DFT results

At the HSE06 (on a learned potential's structures, which DFT didn't relax again where its forces were small, with any size correction from that potential's own relaxations, and in HSE06's lattice) level, MgVO3 (Cmcm) (ion: Li, by: interstitial, directions: 1) (remark: here with no correction for the supercell's size) shows a migration barrier for interstitial Li along the easiest path, by HSE06 of 0.057 eV. According to r2SCAN, monoclinic HgNd2O4 (C2/m, monoclinic) has a volume of 16.7 Å³/atom. At the the study of adsorption in HSE06 (starting from r²SCAN's structures) level, the (0001) surface of Hf4C3 (R-3m) shows an adsorption energy of CO by HSE06 of -3.112 eV. At the r2SCAN level, the P_{i} defect in monoclinic Ni7Ti3 (C2/m, monoclinic) shows a volume that one added P atom takes up of 16.4 Å³ and a change of the cell's net moment with one P atom added of 0.00 μB. According to LDA, orthorhombic NOTi3 (Imm2, orthorhombic) has an energy of formation of -2.14 eV/atom. At the r²SCAN+U level, Cr2Mn3O12Si3 garnet shows a shear modulus of 78 GPa and a Young's modulus of 204 GPa. According to r2SCAN, monoclinic C36Hf6NZr30 (Pm, monoclinic) (no spin) has a density of 7.50 g/cm³, a cohesive energy of 7.66 eV/atom and a states at Fermi level of 0.167 per eV per atom. At the r²SCAN+rVV10 level, the v_{Si} (q = 0) defect in monoclinic N3PSi (P21, monoclinic) (Si-rich) shows a defect formation energy of 9.39 eV. According to PBEsol, monoclinic Na2Se3Sn (P21/c, monoclinic) has an energy of formation of -0.75 eV/atom. According to a hydrogen-like model (on r²SCAN's band mass), interstitial N in CuGaOS (P21/c) (remark: a hydrogen-like estimate) has a defect's acceptor level, above the valence-band top of 0.13 eV. At the r²SCAN+rVV10 level, La4CoIn (F-43m) shows an energy of formation of -0.24 eV/atom. According to r2SCAN, the v_{Al} (q = 0) defect in chalcopyrite lithium aluminum telluride (Al-rich) has a defect formation energy of 3.80 eV. According to r2SCAN, MgIn2GeN4 (Pmn21) has an electrons' distance to the next band at their edge of 2.78 eV, a holes' least distance to the next band, among the states near their edge of 0.00 eV, a hole mass in the lightest direction of 1.39 mₑ, a hole mass in the heaviest direction of 2.29 mₑ, a distance from the holes' edge to the other spin's of 0.00 eV and a holes' distance to the next band at their edge of 0.06 eV. According to r2SCAN, CaMg3Cu (Pnma) has a density of 2.52 g/cm³, an energy above competing phases of 40 meV/atom, a cohesive energy of 2.31 eV/atom and a states at Fermi level of 0.53 per eV per atom. At the r2SCAN level, orthorhombic CV3 (Cmcm, orthorhombic) (no spin) shows an energy of formation of -0.35 eV/atom. According to r2SCAN, cubic Cu2Li(331) surface (Fd-3m, cubic) has a work function of 3.68 eV. According to r2SCAN, rhombohedral Ba3La4O9(02-21) surface (R3, rhombohedral) (remark: a learned potential puts a cut that couldn't be used 0.19 J/m² lower) has a semilocal electron affinity of 0.02 eV and a semilocal ionisation energy of 3.37 eV. At the r2SCAN level, the Si_{i} defect in monoclinic C3Ca4N2Ni3 (C2/m, monoclinic) shows a binding energy of one added Si atom of -0.92 eV, a volume that one added Si atom takes up of 10.2 Å³ and a change of the cell's net moment with one Si atom added of 0.00 μB. At the the study of doping limits (r²SCAN+rVV10, against HSE06's band edges) level, orthorhombic BaIn2Sb4 (Pnma, orthorhombic) shows a n-type doping limit below the conduction-band bottom of -0.09 eV and a p-type doping limit above the valence-band top of -0.36 eV. According to r2SCAN, tetragonal AlCdZr2 (P4/mmm, tetragonal) has a volume of 20.4 Å³/atom. At the r2SCAN level, tetragonal Ga2SSi(110) surface (I-42d, tetragonal) shows an ionization energy of 5.34 eV. According to r2SCAN, orthorhombic HfNTi2 (C2221, orthorhombic) has a shear modulus of 92 GPa and a Young's modulus of 232 GPa. At the r2SCAN level, tetragonal LiRhSi(001) surface (P4/nmm, tetragonal) shows an adsorption energy of H by r2SCAN of -0.39 eV, an adsorption energy of CH3 by r2SCAN of 0.07 eV and an adsorption energy of H less that of CH3 by r2SCAN of -0.47 eV. At the r2SCAN level, orthorhombic RhZr(101) surface (Cmcm, orthorhombic) shows a work function of 3.79 eV. According to r2SCAN, trigonal AlIr3Sc2 (P-3m1, trigonal) has a bulk modulus of 201 GPa. According to r²SCAN+rVV10, rhombohedral BGdN2 (R-3c, rhombohedral) (remark: the magnetic order is undecided) has a net moment of 0.58 μB/atom. According to r2SCAN, ζ-N3Ti4 has a density of 5.17 g/cm³, an energy above competing phases of 56 meV/atom, a cohesive energy of 6.44 eV/atom and a states at Fermi level of 0.33 per eV per atom. According to LDA, the (130) surface of Zr3InN (Cmcm) has a surface energy of 1.87 J/m2. According to the study of adsorption in HSE06 (starting from r²SCAN+rVV10's structures), tetragonal ordered Mg0.25Zn0.75Te(102) surface (I-42m, tetragonal) has an adsorption energy of O by HSE06 of 1.60 eV, an adsorption energy of S by HSE06 of 0.46 eV and an adsorption energy of O less that of S by HSE06 of 1.13 eV. At the PBEsol level, tetragonal Pd40Sn8TaY7 (I4/mmm, tetragonal) shows a shear modulus of 56 GPa and a Young's modulus of 149 GPa. According to r2SCAN, orthorhombic Sn2Ta(001) surface (Fddd, orthorhombic) (slab: large) has an adsorption energy of F by r2SCAN of -1.761 eV. At the r²SCAN+U+rVV10 level, In3CrO6 (R-3) shows a shear modulus of 72 GPa and a Young's modulus of 190 GPa.